DFT results

Formula	System	Functional	Remark	net growth per cycle (GPC) of Mo at 400 °C [atoms/nm²]
thermal ALD of Mo on Mo(110) from MoCl4, then SiH4	doses: 10 Pa for 2 s then 100 Pa for 10 s, with 5 s purges	a mean-field microkinetic model on RPBE//rev-vdW-DF2 (worse than guessing on published processes)	this model missed its lab check; some by-products' volatility is assumed; self-limited growth	6.3